We ran r2SCAN meta-GGA on H4CoO2F2 (C2/m, No. 12) and found that its calculated band gap is 1.56 eV.
We ran HSE06 hybrid DFT on Al8SiCN4S2 (Amm2) (-1.5% uniaxial strain along [100]) and found that its calculated band gap is 0.00 eV.